Simulation summary

| compound | theory | work of separation [J/m^2] | d_min (film–substrate) [Å] | interfacial dipole [eV] |
|---|---|---|---|---|
| rhombohedral Bi2GeTe4(0001)/hexagonal Si3N4(10-10) stack | r2SCAN+rVV10 | 0.67 | 2.15 | -0.85 |